Calculated properties

When the Σ77 (645)[11-2] symmetric tilt grain boundary in fcc Ir is calculated with LAK + Landauer transport (remark: the same calculation in r2SCAN missed its lab check), the resistance–area product (RA) is 0.515 fΩ m², the mean electron reflection probability is 49.3 % and the Landauer conductance per unit cross-sectional area is 0.9580 ×10¹⁵ S/m².